Calculated properties

Cd6 S2 Se1 Te3 (space group Cm) by HSE06 => mean atomic volume 30.8 Å³ per atom
Ag1 Cs4 I3 (space group Cmmm) by LDA => mean atomic volume 51.6 Å³ per atom
ordered HgBr1.5I0.5 (space group Cm), under 1 GPa by BEEF-vdW => mean atomic volume 36.4 Å³ per atom
Bi1 F6 In1 (space group R-3) by HSE06 => mean atomic volume 19.8 Å³ per atom
ordered Mg0.4Zn0.6O (space group I4/mmm), (001) plane strained biaxially by +2% by r²SCAN => mean atomic volume 9.8 Å³ per atom
ordered Sn0.5Ge0.25Si0.25 (space group C2), uniaxial strain ε = +2.4% along [100] by LAK => mean atomic volume 29.6 Å³ per atom
hcp argon, under 8 GPa by rVV10 => mean atomic volume 22.7 Å³ per atom
Ba1 I10 La2 Sr1 (space group C2) by PET-OMat-S (machine-learned potential) => mean atomic volume 40.8 Å³ per atom